Simulation summary

## the gas-phase dissociation WO2(OH) → WO2 + OH
ωB97M-V//ωB97X-D3(BJ) results
remark: not checked against measurements; spin-contaminated
bond cleavage energy at 0 K: 5.32 eV

## gas-phase dissociation InMe(nBu) → InMe + nBu
B2GP-PLYP-D3(BJ)//ωB97X-D3(BJ) results
remark: not checked against measurements
bond cleavage energy at 0 K: 0.87 eV